crystal	case	theory	remark	result
Si(100)-(2×1), with one NH2 and one H on each dimer, and every NH2 on the same side of the row	reaction N-H* + Si2Cl6 → N-Si(SiCl3)Cl2* + HCl (first ligand exchange; SiCl3 = trichlorosilyl), 1.18 nm² cell	r2SCAN+rVV10	not checked against measurements	pre-reaction adsorption energy (negative = energetically favorable) -0.66 eV; reaction energy from separated reactants to separated products -0.23 eV; pre-desorption reaction energy E_rxn (vs. separated reactants) -1.03 eV; energy of desorption of the volatile reaction product 0.80 eV
otherwise H-covered Si(001)-2×1 with rebonded SB steps	reaction GeH4(g) → GeH3* + H* (dissociative adsorption) at two neighbouring rebonded atoms at a step's foot (bare Ge and bare Ge), 4.73 nm² cell	HSE06-D3(BJ)//r2SCAN+rVV10	not checked against measurements	ΔE_ads before reaction (negative if bound) -0.41 eV; energy of reaction, from isolated reactants to product -2.25 eV
H-covered pseudomorphic Si₀.₇₅Ge₀.₂₅(001)-2×1 with the in-plane lattice of Si, film strain −1.0%	reaction PH3(g) + H* → PH2* + H2(g) (exchange with a surface group; the two bonds swap partners) at a surface Si atom, 2.36 nm² surface cell	ωB97M-V//r2SCAN+rVV10	not checked against measurements; one random arrangement of the alloy	ΔE_ads before reaction (negative if bound) -0.28 eV; reaction energy from separated reactants to separated products -0.21 eV; pre-desorption reaction energy, from separated reactants to adsorbed products -0.25 eV; desorption energy of the volatile product 0.04 eV
α-cristobalite SiO₂(101) at a surface fluorine density of 4.9 nm⁻²	ligand transfer F* + SiCl(CH3)3 → Cl* + SiF(CH3)3, which hands Cl to a top Si atom (originally bonded to 3 O and 1 F), 1.63 nm² surface cell	r2SCAN+rVV10	not checked against measurements	adsorption energy of the reactant in the initial state, negative when bound -0.44 eV; reaction energy from the separated reactants to the separated products 0.14 eV; energy of the adsorbed product state with respect to the separated reactants -0.20 eV; energy to desorb the gaseous product 0.34 eV
otherwise H-terminated 4H-SiC(11-20)	reaction NH3(g) → NH2* + H* (dissociative adsorption; NH2 goes to the Si atom and H to the C atom) at two bonded surface atoms (bare Si and bare C), 1.07 nm² surface cell	r2SCAN+rVV10	not checked against measurements	ΔE_ads before reaction (negative if bound) -1.55 eV; energy of reaction, from isolated reactants to product -3.47 eV
monoclinic ZrO₂(001) with a bridging hydroxyl coverage of 7.5 OH/nm²	reaction O-H* + Ti(OiPr)4 → O-Ti(OiPr)3* + iPrOH (first ligand exchange), 1.07 nm² surface cell	r2SCAN+rVV10	not checked against measurements	ΔE_ads before reaction (negative if bound) -2.44 eV; reaction energy from separated reactants to separated products -1.04 eV; reaction energy from separated reactants to separated products, best site found -2.33 eV; pre-desorption reaction energy, from separated reactants to adsorbed products -2.26 eV; desorption energy of the volatile product 1.23 eV
clean Si(001)-2×1 with a single Ga atom at the nearest non-bonded equivalent surface site	reaction SiH3CH3(g) → SiH2CH3* + H* (dissociative adsorption) at the two atoms of one dimer (bare Si and bare Si), 2.36 nm² surface cell	r2SCAN+rVV10	not checked against measurements	ΔE_ads before reaction (negative if bound) -0.50 eV; energy of reaction, from isolated reactants to product -2.39 eV
Cl/Ge(001)-(2×1)	reaction SiH4(g) + Cl* → H* + SiH3Cl(g) (exchange with a surface group; the two bonds swap partners) at a surface Sn atom next to Ge, 2.56 nm² surface cell	ωB97M-V//r2SCAN+rVV10 with a CCSD(T) cluster correction	not checked against measurements	ΔE_ads before reaction (negative if bound) -0.23 eV; reaction energy from separated reactants to separated products -0.12 eV; pre-desorption reaction energy, from separated reactants to adsorbed products -0.35 eV; desorption energy of the volatile product 0.23 eV
clean (110) surface of InP	reaction SiH4(g) → SiH3* + H* (dissociative adsorption; SiH3 goes to the P atom and H to the In atom) at two top atoms that surface each other across a trough (bare In and bare P), 1.47 nm² supercell	r2SCAN+rVV10	not checked against measurements	pre-reaction adsorption energy (negative = energetically favorable) -0.36 eV; reaction energy ΔEr with respect to the isolated reactants -0.34 eV
bare monoclinic HfO2(-111)	etch step PF3(g) → F (on 1 Hf) + PF2 (on 2 Hf and 1 O) (PF3 breaking its P-F bond), 1.31 nm² cell	ωB97M-V//r2SCAN+rVV10	not checked against measurements; the path starts from an adduct	adsorption energy of the reactant in the initial state, negative when bound -1.43 eV
Ge(111), with one Cl on each top Ge atom	etch step (*Ge)3GeCl + Cl2(g) → (*Ge)2GeCl2 + *GeCl (Cl2 breaking the Ge-Ge back bond), 1.25 nm² cell	r2SCAN+rVV10	not checked against measurements	adsorption energy of the reactant in the initial state, negative when bound -0.17 eV
clean GaAs(001) β2(2×4)	reaction HCl(g) → Cl* + H* (dissociative adsorption) at the two atoms of one dimer (bare As and bare As), for a top dimer in a 2.55 nm² periodic cell	rev-vdW-DF2//r2SCAN+rVV10	not checked against measurements	ΔE_ads before reaction (negative if bound) -0.26 eV; energy of reaction, from isolated reactants to product 0.49 eV
β-Si₃N₄(0001) with 6.0 surface NH₂ and 6.0 surface NH species per square nanometre	reaction N-H* + SiH2(NEt2)2 → N-SiH2(NEt2)* + HNEt2 (first ligand exchange), 1.50 nm² surface cell	ωB97M-V//r2SCAN+rVV10	not checked against measurements	ΔE_ads before reaction (negative if bound) -0.71 eV; reaction energy from separated reactants to separated products -0.49 eV; reaction energy from separated reactants to separated products, best site found -0.56 eV; pre-desorption reaction energy, from separated reactants to adsorbed products -0.85 eV; desorption energy of the volatile product 0.36 eV
bare AlN(11-20) surface	reaction NH3(g) → NH2* + H* (dissociative adsorption; NH2 goes to the Al atom and H to the N atom) at two bonded surface atoms (bare Al and bare N), 1.07 nm² surface cell	ωB97M-V//r2SCAN+rVV10	not checked against measurements	ΔE_ads before reaction (negative if bound) -1.94 eV; energy of reaction, from isolated reactants to product -1.60 eV
GaN(10-10), with one NH2 on each top Ga and one H on each top N	reaction N-H* + SiMe3(NMe2) → N-SiMe3* + HNMe2 (first ligand exchange), 0.99 nm² cell	ωB97M-V//r2SCAN+rVV10	not checked against measurements	ΔE_ads before reaction (negative if bound) -0.65 eV; reaction energy from separated reactants to separated products -0.31 eV; pre-desorption reaction energy, from separated reactants to adsorbed products -0.74 eV; desorption energy of the volatile product 0.43 eV
bare Ir(111)	reaction Ta(NMe2)5 → Ta(NMe2)4* + NMe2* (dissociative adsorption), 1.02 nm² cell	RPBE//r2SCAN+rVV10	not checked against measurements	ΔE_ads before reaction (negative if bound) 2.69 eV; energy of reaction, from isolated reactants to product 1.96 eV; E_rxn at the most stable site found (product vs. separated reactants) 1.65 eV
clean Pd(111) surface	etch step CH3Cl(g) → CH3 (on 1 Pd) + Cl (on 3 Pd) (CH3Cl breaking its C-Cl bond), 1.05 nm² surface cell	r2SCAN+rVV10	not checked against measurements; r2SCAN+rVV10's magnetism here may be an artefact	adsorption energy of the reactant in the initial state, negative when bound -0.67 eV; reaction energy referenced to the separated reactants -1.58 eV
bare TiN(100) surface	reaction MoF6 → MoF5* + F* (dissociative adsorption), 1.16 nm² surface cell	r2SCAN+rVV10	not checked against measurements; its electronic state is in doubt	ΔE_ads before reaction (negative if bound) -5.27 eV
hydroxylated β-Ga₂O₃(010) with 5.8 terminal and 5.8 bridging OH/nm²	reaction O-ZnEt* + H2O → O-Zn(OH)* + C2H6 (co-reactant's ligand exchange; following O-H* + ZnEt2 → O-ZnEt* + C2H6; the grafted Zn is bonded to one O and two OH of the surface), 1.37 nm² surface cell	r2SCAN+rVV10	not checked against measurements	ΔE_ads before reaction (negative if bound) -0.93 eV; reaction energy from separated reactants to separated products -1.16 eV; reaction energy from separated reactants to separated products, best site found -1.26 eV; pre-desorption reaction energy, from separated reactants to adsorbed products -1.41 eV; desorption energy of the volatile product 0.24 eV
fluorinated wurtzite ZnO(10-10), with 11.9 F per nm²	ligand transfer F* + TiCl4 → Cl* + TiFCl3, which hands Cl to a top Zn atom (originally bonded to 4 F and 1 O), 1.34 nm² cell	RPBE//r2SCAN+rVV10	not checked against measurements; a ligand has nearly transferred in the adsorbed state; the surface is metastable, as it has a lower form	adsorption energy of the reactant in the initial state, negative when bound 1.25 eV
(0001)-oriented α-Al₂O₃ with a hydroxylated surface, 15.3 bridge-bonded OH per nm²	reaction O-H* + SiMe2(NMe2)2 → O-SiMe2(NMe2)* + HNMe2 (first ligand exchange), 1.37 nm² surface cell	rev-vdW-DF2//r2SCAN+rVV10	not checked against measurements	ΔE_ads before reaction (negative if bound) -0.73 eV; reaction energy from separated reactants to separated products -0.84 eV; pre-desorption reaction energy, from separated reactants to adsorbed products -1.28 eV; desorption energy of the volatile product 0.44 eV
hydroxylated (0001) slab of hexagonal La₂O₃ bearing 10.0 OH per square nanometer of surface	reaction O-H* + AlCl3 → O-AlCl2* + HCl (first ligand exchange), 1.20 nm² surface cell	ωB97M-V//r2SCAN+rVV10	not checked against measurements	ΔE_ads before reaction (negative if bound) -3.61 eV; reaction energy from separated reactants to separated products -2.44 eV; pre-desorption reaction energy, from separated reactants to adsorbed products -2.87 eV; desorption energy of the volatile product 0.43 eV
W(110) clean surface	reaction CoCp(CO)2 → Co(C5H5)(CO)* + CO* (dissociative adsorption), 1.13 nm² surface cell	r2SCAN+rVV10	not checked against measurements	ΔE_ads before reaction (negative if bound) -4.69 eV; energy of reaction, from isolated reactants to product -4.98 eV; E_rxn at the most stable site found (product vs. separated reactants) -5.42 eV
bixbyite Y₂O₃(111) after fluorination to 3.1 bridging F atoms per nm²	etch step *YF2 + HCl(g) → *YF2-Cl + H (on 1 O) (HCl splitting its H-Cl bond), 1.94 nm² surface cell	rev-vdW-DF2//r2SCAN+rVV10	not checked against measurements	energy of adsorption before reaction (negative = favourable) -0.36 eV; ΔE_rxn from isolated reactants to product -1.56 eV